Formula; Symmetry; Case; Method; Remark; Result
SrCuGe3; I4mm; compare: mixture; BEEF-vdW; -; "E_f (BEEF-vdW) -0.301 eV per atom; BEEF-vdW ensemble standard deviation of the formation energy 0.093 eV per atom; ensemble spread of the energy of decomposition into competing phases 61 meV/atom; fraction of the ensemble in which it is lower in energy than the mixture of competing phases 32 %"
Li5PSe4Cl2(120) surface; Amm2; -; r²SCAN+rVV10; perhaps lowered by a distortion; surface energy γ 0.3 J/m²
Gd2SeI2; R-3m; -; r²SCAN+rVV10; -; atomic volume 32 Å3/atom
Al2SiTe; I-42d; -; DD-r²SCANH with spin-orbit coupling; -; excess of the smallest direct bandgap over the fundamental bandgap at the DD-r2SCANH level 0.00 eV
Zr3Si2; P4/mbm; -; DFT-r2SCAN; -; magnetic moment per atom 0.0 μB/atom
MgPt3O6; Cmmm; -; DFT-r2SCAN; -; formation energy per atom -1.1 eV per atom
sulvanite-type Cu3VTe4; P-43m; -; r²SCAN's bands fitted to HSE06's (with spin-orbit coupling); -; E_g of the adopted band structure in HSE06 with spin-orbit interaction 1.00 eV
Hf4TaN4; I4/m; -; DFT-r2SCAN; -; "current spin polarisation (positive for majority spin) 0.00 %; minimum directional plasma frequency 2.90 eV; maximum directional plasma frequency ω_p,max 4.05 eV; resistivity–MFP product 19.9 10⁻¹⁶ Ω m²; best-axis ρλ product 16.6 10⁻¹⁶ Ω m²; (ρλ)_max (worst axis) 33.1 10⁻¹⁶ Ω m²"
InNbO4 (indium orthoniobate); P2/c; -; DFT-r2SCAN; -; formation energy per atom -2.5 eV per atom
ScCu2Al; Fm-3m; -; DFT-r2SCAN; -; "300 K resistivity of 8-nm-wide square nanowires from r2SCAN, corrected for spin-orbit interaction where applicable 22.3 micro-ohm cm; τ_Drude (300 K, r2SCAN, SOC-corrected where applicable) 13.6 fs; Ziman resistivity ρ_e-ph at T = 77 K 2.18 micro-ohm cm; Drude plasma frequency from r2SCAN, SOC-corrected where applicable 5.16 eV; relative increase in electron-phonon resistivity with temperature at room temperature in r²SCAN (spin-orbit correction included, if any) 0.366 % per K; resistivity along the most resistive direction divided by that along the least resistive (r²SCAN, any spin-orbit correction included) 1.00"
CuGeAsS; R3m; -; DFT-r2SCAN; without scattering by electrons; "a-axis lattice thermal conductivity at room temperature (r2SCAN, phonon BTE) 15.45 W m⁻¹ K⁻¹; lattice contribution to the thermal conductivity along b at room temperature (Boltzmann transport, r2SCAN meta-GGA) 15.45 W m⁻¹ K⁻¹; κ_L along c at room temperature (r2SCAN-BTE) 12.97 W m⁻¹ K⁻¹; mean κ_lat at room temperature with no phonon–isotope scattering (r2SCAN phonon BTE) 14.87 W m⁻¹ K⁻¹; LTC in the direction of easiest heat flow at room temperature from the phonon Boltzmann equation at the r2SCAN level 15.45 W m⁻¹ K⁻¹"
Sr6Nb2O11; P1; -; r²SCANh; -; static ε_r 16
Y4N2S3; C2/m; -; an optimally tuned hybrid (PBE-based, with a spin-orbit correction); -; offset of the lowest direct gap above the band gap, calculated with the optimally tuned hybrid 0.04 eV
Zn2Ge3O8; P4332; -; DFT-r2SCAN; -; "a-axis lattice thermal conductivity at room temperature (r2SCAN, phonon BTE) 10.88 W m⁻¹ K⁻¹; lattice contribution to the thermal conductivity along b at room temperature (Boltzmann transport, r2SCAN meta-GGA) 10.88 W m⁻¹ K⁻¹; κ_L along c at room temperature (r2SCAN-BTE) 10.88 W m⁻¹ K⁻¹; cutoff MFP giving half of the total lattice thermal conductivity at room temperature by the BTE with the r2SCAN meta-GGA 145.8 nm; mean κ_lat at room temperature with no phonon–isotope scattering (r2SCAN phonon BTE) 11.01 W m⁻¹ K⁻¹; four-phonon scattering fraction for heat-carrying modes at room temperature from the Boltzmann transport equation with r2SCAN 3.8 %"
Ba2TeBr2; P-3m1; -; r²SCAN+rVV10; -; atomic volume 40 Å3/atom
CaZnGe2; P-3m1; -; DFT-r2SCAN; -; magnetic moment per atom 0.0 μB/atom